[Boltzmann transport at a constant relaxation time (r2SCAN's bands fitted to HSE06's, with spin-orbit coupling)] Ti8O13 (R-3, no. 148), temperature: 300, bands: hse06, doping: 19: n-type Seebeck coefficient S (10¹⁹ cm⁻³, 300 K, CRTA) = -406 uV/K, conductivity effective mass m*c for 10¹⁹ cm⁻³ n-type doping at 300 K = 0.73 mₑ, complexity factor at 300 K under 10¹⁹ cm⁻³ electron doping = 5.8, doping-optimized n-type power factor at 300 K for a 10 fs scattering time = 21.5 μW/(cm K²), best-axis power factor S²σ at optimal electron doping at 300 K for a relaxation time of 10 fs = 23.6 μW/(cm K²), n-type PF_best/PF_worst at 300 K and the optimal doping for the best axis = 1.2
[Boltzmann transport at a constant relaxation time (r2SCAN's bands fitted to HSE06's, with spin-orbit coupling)] BiSb3Te6 (R3m), temperature: 300, bands: hse06, doping: 19: n-type Seebeck coefficient S (10¹⁹ cm⁻³, 300 K, CRTA) = -186 uV/K, conductivity effective mass m*c for 10¹⁹ cm⁻³ n-type doping at 300 K = 0.23 mₑ, complexity factor at 300 K under 10¹⁹ cm⁻³ electron doping = 2.4, doping-optimized n-type power factor at 300 K for a 10 fs scattering time = 4.6 μW/(cm K²), best-axis power factor S²σ at optimal electron doping at 300 K for a relaxation time of 10 fs = 6.5 μW/(cm K²), n-type PF_best/PF_worst at 300 K and the optimal doping for the best axis = 7.1
[Boltzmann transport at a constant relaxation time (r2SCAN's bands fitted to HSE06's, with spin-orbit coupling)] pyrite-type CdSe2 (Pa-3), temperature: 300, bands: hse06, doping: 19: n-type Seebeck coefficient S (10¹⁹ cm⁻³, 300 K, CRTA) = -373 uV/K, conductivity effective mass m*c for 10¹⁹ cm⁻³ n-type doping at 300 K = 0.52 mₑ, complexity factor at 300 K under 10¹⁹ cm⁻³ electron doping = 6.6, doping-optimized n-type power factor at 300 K for a 10 fs scattering time = 19.2 μW/(cm K²), best-axis power factor S²σ at optimal electron doping at 300 K for a relaxation time of 10 fs = 19.2 μW/(cm K²), n-type PF_best/PF_worst at 300 K and the optimal doping for the best axis = 1.0
[Boltzmann transport at a constant relaxation time (r2SCAN's bands fitted to HSE06's, with spin-orbit coupling)] Sb2TeSe2 (R-3m, no. 166), temperature: 300, bands: hse06, doping: 19: n-type Seebeck coefficient S (10¹⁹ cm⁻³, 300 K, CRTA) = -168 uV/K, conductivity effective mass m*c for 10¹⁹ cm⁻³ n-type doping at 300 K = 0.20 mₑ, complexity factor at 300 K under 10¹⁹ cm⁻³ electron doping = 2.2, doping-optimized n-type power factor at 300 K for a 10 fs scattering time = 9.2 μW/(cm K²), best-axis power factor S²σ at optimal electron doping at 300 K for a relaxation time of 10 fs = 11.6 μW/(cm K²), n-type PF_best/PF_worst at 300 K and the optimal doping for the best axis = 2.6